{"formula": "HfSnPtSe₆", "sg": "R3, rhombohedral", "xc": "r²SCAN+D3(BJ)", "remark": "without LO-TO splitting", "maximum zone-center phonon frequency (no LO-TO splitting) [cm-1]": 230}